Calculated properties

Ti2NbVO8 (C222)
functional: DFT (PBE)
remark: doubtful: it includes the strain energy of another functional's geometry
mixing enthalpy with respect to P21 TiVO4 and P21 TiNbO4: -40.31 meV/atom

Ni2LaGe2(100) (I4/mmm, No. 139), 8.3 Å slab
functional: r2SCAN meta-GGA
remark: doubtful: it includes the strain energy of another functional's geometry
surface energy γ: 1.3 J/m^2

fcc Cu, neutral O interstitial (O_i), relative to the pure elements, supercell of 27 atoms
functional: DFT (PBEsol)
remark: doubtful
E_form: 0.4 eV

MgGeN2 (R3m, No. 160)
functional: DFT (PBEsol)
C33: 300.0 GPa
C44: 51.83 GPa
Poisson's ratio (Voigt–Reuss–Hill average): 0.284
polycrystalline P-wave velocity: 7.300 km/s
transverse elastic wave velocity in the polycrystal: 4.011 km/s
θD from the mean sound velocity: 581.8 K